First-principles data

| formula | method | remark | n-type Schottky barrier [eV] | p-type Schottky barrier [eV] |
|---|---|---|---|---|
| SrCuAs(0001) with a Pt3Ge2(001) overlayer | r2SCAN+rVV10 with HSE06 band edges | this method failed a lab check: a barrier's change between two metals on one substrate | 0.737 | -0.213 |